compound  symmetry  case  method  remark  result
AsBiFe2K  I4mm  biaxially strained by +1.5% in the (100) plane  r²SCAN  -  magnetization M 0.85 μB per atom
CGe3Si3  Cm  uniaxial strain ε = +1% along [001]  PET-MAD-S 1.6 (machine-learned potential)  -  cell volume per atom 18.1 A^3/atom
GeO8Zr3  Amm2  -  LDA  -  CBM effective mass 0.74 m0
Cr2MgO10P2  P1  keeping the MgP2Mo2O10 lattice  PBE  -  magnetization M 0.27 μB per atom
Zr2CS2  I4/mmm  -  PBE+D3(BJ)  -  E_f -0.90 eV per atom
ClIn2PPd3  R3m  P = 7.5 GPa  PBEsol  -  relative change in volume ΔV/V0 -7.105 %
rock-salt lead monosulfide  -  biaxially strained by +1% in the (001) plane  PET-OMat-S (machine-learned potential)  -  E_strained − E_unstrained 2.087 meV/atom; average in-plane stress (tensile positive) 1.204 GPa
BrPb2Sb  P3m1  -  r²SCAN  -  theoretical minimum direct band gap 0.759 eV
ClCuFeP  Pmm2  -  LDA  -  DOS within ~0.4 eV of EF 0.458 states/eV per atom; largest atomic spin magnetic moment 2.666 μ_B
GeSe2Sn  Pmc2_1  uniaxial strain ε = +2% along [100]  rev-vdW-DF2  -  E_strained − E_unstrained 1.446 meV/atom; applied uniaxial stress (σ > 0 for tension) 0.922 GPa; hole effective mass (harmonic mean over directions) 0.390 m0
Ge4Se5Sn  Cm  -  PBEsol  -  E_f -0.28 eV per atom
HfTiS4  P-3m1  -  r²SCAN+rVV10  without LO-TO splitting  highest Γ-point phonon frequency 366 cm-1
rock-salt erbium monoantimonide  Fm-3m  -  revPBE  -  magnetization M 1.32 μB per atom
AgInSSe  I2_12_12_1  biaxially strained by +1% in the (010) plane  PBE  -  cell volume per atom 27.1 A^3/atom
NbRu2Ta  P4/mmm  -  PBE  -  DOS within ~0.2 eV of EF 0.899 states/eV per atom; GH 82.54 GPa; polycrystalline Young's modulus (Hill) 221.7 GPa; C11 393.8 GPa; C12 139.5 GPa; C13 180.4 GPa
Pb2S6SnTi  Amm2  -  HSE06  -  theoretical minimum direct band gap 2.265 eV